Simulation summary

Within LAK on r²SCAN geometries, an O atom (bonded to 1 In and 2 Ga; 3.66 Å from the defect) at an O vacancy (charge 0; the missing O was bonded to 2 In and 1 Zn; nearest metals In at 1.6 Å, In at 1.9 Å, Zn at 3.4 Å, Zn at 3.4 Å and Zn at 3.5 Å) in amorphous InGaZnO4 of low density (5.53 g/cm³) (remark: such values missed their lab check; a learned potential made the glass) is found to have a nuclear quadrupole coupling constant C_Q of ¹⁷O of 5.18 MHz.